Simulation summary

Crystal, Case, Functional, Remark, Result
amorphous WO3, "reaction W-O + H2 → W-H + H-O of one molecule with one W-O bond, at one 1.7 Å bond picked for a low product, with the attacked W bonded to 4 O, and the leaving O to 1 W", r2SCAN+rVV10, "a learned potential made the glass; its cells are open ones, with large voids", zero-point shift in the energy of the molecular precursor state at the bond (free gas and empty glass as reference) 0.08 eV
GeS2 in the amorphous state, "reaction Ge-S + H2S → Ge-SH + H-S of one molecule with one Ge-S bond, single typical site: bond length 2.21 Å, Ge under attack with 4 S neighbors, departing S with 2 Ge neighbors and a bond angle of 98°", r2SCAN+rVV10, a learned potential made the glass, zero-point shift in the energy of the molecular precursor state at the bond (free gas and empty glass as reference) 0.08 eV; change in zero-point energy from the isolated gas molecule and empty glass to the transition state -0.02 eV; ZPE correction to the reaction energy (from the gas-phase molecule and pristine glass) 0.06 eV
amorphous Al2SiO5, "reaction Al-O + NH3 → Al-NH2 + H-O of one molecule with one Al-O bond, at one 1.8 Å bond picked as typical, with the attacked Al bonded to 4 O, and the leaving O to 3 Al at angles of 123° and 127° to the bond", r2SCAN+rVV10, a learned potential made the glass; other bonds change too, zero-point shift in the energy of the molecular precursor state at the bond (free gas and empty glass as reference) 0.24 eV
TiO2 in the amorphous state, "reaction Ti-O + CH3OH → Ti-OCH3 + H-O of one molecule with one Ti-O bond, one bond chosen as representative, 1.96 Å long, coordination 6 O at the attacked Ti and 3 Ti at the leaving O, angles to the bond at that O 99° and 102°", r2SCAN+rVV10, a learned potential made the glass; other bonds change too, zero-point shift in the energy of the molecular precursor state at the bond (free gas and empty glass as reference) 0.12 eV
LaAlO3 in the amorphous state, "reaction Al-O + CH3OH → Al-OCH3 + H-O of one molecule with one Al-O bond, Al–O scission at a site chosen as representative, 1.81 Å bond, target Al bound to 4 O, leaving-group O shared by 2 Al and 2 La at 94°, 97° and 158° to the cleaved bond", r2SCAN+rVV10, a learned potential made the glass; other bonds change too, zero-point shift in the energy of the molecular precursor state at the bond (free gas and empty glass as reference) 0.10 eV
Hf2Si2O5N2 in the amorphous state, "reaction Si-O + H2 → Si-H + H-O of one molecule with one Si-O bond, single typical site: bond length 1.63 Å, Si under attack with 1 O and 3 N neighbors, departing O with 2 Si neighbors and a bond angle of 132°", r2SCAN+rVV10, a learned potential made the glass, zero-point shift in the energy of the molecular precursor state at the bond (free gas and empty glass as reference) 0.12 eV
amorphous MgSiO3, "reaction Mg-O + NH3 → Mg-NH2 + H-O of one molecule with one Mg-O bond, at one 2.09 Å bond picked as typical, with the attacked Mg bonded to 5 O, and the leaving O to 1 Si and 3 Mg at angles of 91°, 95° and 104° to the bond", r2SCAN+rVV10, a learned potential made the glass; other bonds change too, zero-point shift in the energy of the molecular precursor state at the bond (free gas and empty glass as reference) 0.17 eV; ZPE correction to the reaction energy (from the gas-phase molecule and pristine glass) 0.12 eV
amorphous InGaZnO4, "reaction Ga-O + NH3 → Ga-NH2 + H-O of one molecule with one Ga-O bond, at one 1.84 Å bond picked as typical, with the attacked Ga bonded to 4 O, and the leaving O to 2 Ga and 1 Zn at angles of 111° and 113° to the bond", r2SCAN+rVV10, a learned potential made the glass; other bonds change too, zero-point shift in the energy of the molecular precursor state at the bond (free gas and empty glass as reference) 0.16 eV
amorphous GeSe2, "reaction Se-Se + H2S → Se-SH + H-Se of one molecule with one Se-Se bond, at one 2.36 Å bond picked as typical, with the attacked Se bonded to 1 Ge and 1 Se, and the leaving Se to 1 Se and 1 Ge at an angle of 101° to the bond", r2SCAN+rVV10, a learned potential made the glass, zero-point shift in the energy of the molecular precursor state at the bond (free gas and empty glass as reference) 0.06 eV; ZPE correction to the reaction energy (from the gas-phase molecule and pristine glass) 0.05 eV
"phosphosilicate glass (P/Si molar ratio 0.125, simulated as Si32P4O74)", "reaction Si-O + CH3OH → Si-OCH3 + H-O of one molecule with one Si-O bond, for one reaction site picked to give a low-energy transition state, where O joining 1 P and 1 Si at 155° is displaced from Si bonded to 4 O, breaking a 1.63 Å bond", r2SCAN+rVV10, the glass is a bond-switching model, zero-point shift in the energy of the molecular precursor state at the bond (free gas and empty glass as reference) 0.12 eV; ZPE correction to the reaction energy (from the gas-phase molecule and pristine glass) 0.08 eV
amorphous organosilicate dielectric (SiCOH) with a CH2 bridge fraction of 0.25 (model composition Si32C16O48H32), "reaction Si-O + H2S → Si-SH + H-O of one molecule with one Si-O bond, scission of one 1.62 Å bond chosen for its low-energy product, with 4 O around the attacked silicon and 2 Si subtending 131° at the leaving oxygen", r2SCAN+rVV10, the glass is a bond-switching model, zero-point shift in the energy of the molecular precursor state at the bond (free gas and empty glass as reference) 0.05 eV; change in zero-point energy from the isolated gas molecule and empty glass to the transition state 0.09 eV; ZPE correction to the reaction energy (from the gas-phase molecule and pristine glass) 0.13 eV
ZnSnO3 in the amorphous state, "reaction Zn-O + H2 → Zn-H + H-O of one molecule with one Zn-O bond, one site chosen for a low-lying TS, bond length 2 Å, attacked Zn neighbors: 4 O, leaving O neighbors: 1 Zn + 2 Sn, angles to the bond: 102°, 117°", r2SCAN+rVV10, a learned potential made the glass; other bonds change too, zero-point shift in the energy of the molecular precursor state at the bond (free gas and empty glass as reference) 0.17 eV
amorphous SiOCN with 11 at.% H (Si40O40N18C10H14 model), "reaction Si-N + H2S → Si-SH + H-N of one molecule with one Si-N bond, one typical site, r(Si–N) = 1.81 Å, CN of attacked Si = 2 O + 2 N, CN of leaving N = 3 Si, θ(Si–N–Si) = 106°, 127° from the reacting bond", r2SCAN+rVV10, the glass is a bond-switching model, zero-point shift in the energy of the molecular precursor state at the bond (free gas and empty glass as reference) 0.07 eV; change in zero-point energy from the isolated gas molecule and empty glass to the transition state 0.02 eV; ZPE correction to the reaction energy (from the gas-phase molecule and pristine glass) 0.18 eV
"SiOₓ glass (x = 1.5, simulated as Si44O66)", "reaction Si-O + HCl → Si-Cl + H-O of one molecule with one Si-O bond, scission of one 1.63 Å bond chosen for its low-energy product, with 4 O around the attacked silicon and 2 Si subtending 153° at the leaving oxygen", r2SCAN+rVV10, the glass is a bond-switching model, zero-point shift in the energy of the molecular precursor state at the bond (free gas and empty glass as reference) 0.06 eV; change in zero-point energy from the isolated gas molecule and empty glass to the transition state 0.09 eV; ZPE correction to the reaction energy (from the gas-phase molecule and pristine glass) 0.15 eV
amorphous Si2N2O, "reaction Si-N + H2S → Si-SH + H-N of one molecule with one Si-N bond, at one 1.69 Å bond picked as typical, with the attacked Si bonded to 3 N and 1 O, and the leaving N to 3 Si at angles of 121° and 139° to the bond", r2SCAN+rVV10, a learned potential made the glass; other bonds change too, zero-point shift in the energy of the molecular precursor state at the bond (free gas and empty glass as reference) 0.15 eV
amorphous SnO2, "reaction Sn-O + H2 → Sn-H + H-O of one molecule with one Sn-O bond, at one 1.93 Å bond picked for a low transition state and for a low product, with the attacked Sn bonded to 5 O, and the leaving O to 2 Sn at an angle of 128° to the bond", r2SCAN+rVV10, a learned potential made the glass, zero-point shift in the energy of the molecular precursor state at the bond (free gas and empty glass as reference) 0.17 eV